First-principles data

Calculations on Mo(CH2CHCH2)4(g) + 12 H2O2(g) → Mo(s) + 12 CO2(g) + 22 H2(g) with optB88-vdW//rev-vdW-DF2 (remark: this method missed its lab check, putting depositions too far uphill) yield a ΔEel for the reaction of -31.52 eV, a Gibbs free energy change at 200 °C for gaseous reactants and products each at 1 bar of -47.66 eV, a Gibbs free energy change at 300 °C for gaseous reactants and products each at 1 bar of -50.16 eV and a Gibbs free energy change at 400 °C for gaseous reactants and products each at 1 bar of -52.69 eV.

Calculations on the reaction AlH3(N(CH3)3)(g) + IrF6(g) → Ir(s) + AlF3(g) + N(CH3)3(g) + 3 HF(g) with optB88-vdW//rev-vdW-DF2 (remark: this method missed its lab check, putting depositions too far uphill) yield a ΔEel for the reaction of -9.43 eV, a Gibbs free energy change at 200 °C for gaseous reactants and products each at 1 bar of -11.38 eV, a Gibbs free energy change at 300 °C for gaseous reactants and products each at 1 bar of -11.81 eV and a Gibbs free energy change at 400 °C for gaseous reactants and products each at 1 bar of -12.23 eV.

With rev-vdW-DF2, we obtain for the reaction Rh(CH2CHCHCH2)Cp(g) + 1/4 CH3OH(g) → Rh(s) + CpH(g) + CH2CHCHCH2(g) + 1/4 CO(g) (remark: this method missed its lab check, putting depositions too far uphill) a ΔEel for the reaction of 0.27 eV, a Gibbs free energy change at 200 °C for gaseous reactants and products each at 1 bar of -0.67 eV, a Gibbs free energy change at 300 °C for gaseous reactants and products each at 1 bar of -0.85 eV and a Gibbs free energy change at 400 °C for gaseous reactants and products each at 1 bar of -1.02 eV.

With rev-vdW-DF2, we obtain for the reaction Ru(CO)5(g) + 5/2 O2(g) → Ru(s) + 5 CO2(g) (remark: this method missed its lab check, putting depositions too far uphill) a ΔEel for the reaction of -12.55 eV, a Gibbs free energy change at 200 °C for gaseous reactants and products each at 1 bar of -12.90 eV, a Gibbs free energy change at 300 °C for gaseous reactants and products each at 1 bar of -13.00 eV and a Gibbs free energy change at 400 °C for gaseous reactants and products each at 1 bar of -13.10 eV.

Calculations on the reaction 2 Co(acac)3(g) + 9 Al(CH3)3(g) → Co2Al9(s) + 1/2 CH3CHCH2(g) + 27/2 C2H4(g) + 12 CO(g) + 33/2 CH4(g) (acac: acetylacetonate) with rev-vdW-DF2 (remark: this method missed its lab check, putting depositions too far uphill) yield a ΔEel for the reaction of 12.52 eV, a Gibbs free energy change at 200 °C for gaseous reactants and products each at 1 bar of -8.68 eV, a Gibbs free energy change at 300 °C for gaseous reactants and products each at 1 bar of -12.75 eV and a Gibbs free energy change at 400 °C for gaseous reactants and products each at 1 bar of -16.73 eV.

With r²SCAN+rVV10//rev-vdW-DF2, we obtain for the reaction Co(CH2CHCH2)(CO)3(g) + 2 SiH4(g) → CoSi2(s) + 3/2 C2H2(g) + 3 CO(g) + 5 H2(g) (remark: this method missed its lab check, putting depositions too far uphill) a ΔEel for the reaction of 4.53 eV, a Gibbs free energy change at 200 °C for gaseous reactants and products each at 1 bar of -0.03 eV, a Gibbs free energy change at 300 °C for gaseous reactants and products each at 1 bar of -0.85 eV and a Gibbs free energy change at 400 °C for gaseous reactants and products each at 1 bar of -1.69 eV.